DFT results

crystal; space group; theory; volume at 300 K with vibrations by r2SCAN+U [Å³ per atom]
Cs3NiO3 (cesium nickel oxide); P21/c; r²SCAN+U, at 300 K with vibrations; 23.96
AlTi(BO3)2; R-3; r²SCAN+U, at 300 K with vibrations; 8.78
Li3CrF6; R3; r²SCAN+U, at 300 K with vibrations; 10.03
Sm7Mo7O30 (samarium molybdenum oxide); R-3; r²SCAN+U, at 300 K with vibrations; 12.53
Mn2TiO6 (manganese titanium oxide); P42/mnm; r²SCAN+U, at 300 K with vibrations; 9.75
MgTiTeO6; P42nm; r²SCAN+U, at 300 K with vibrations; 10.91
Mo2Si2O7; C2/m; r²SCAN+U, at 300 K with vibrations; 11.87
Pt2TiO6 (platinum titanium oxide); Pbcn; r²SCAN+U, at 300 K with vibrations; 10.69